First-principles data

formula	space group	case	theory	remark	average relaxation-induced bond strain with respect to the ideal as-cut geometry [%]	max. NW cross-sectional width (nucleus to nucleus) [Å]
Al2Sc	Fd-3m	free-standing 0.62 nm diameter [110] nanowire, 9 atoms per repeat, as Al6Sc3	r²SCAN	magnetic here, unlike the bulk, perhaps spuriously	-3.1	4.6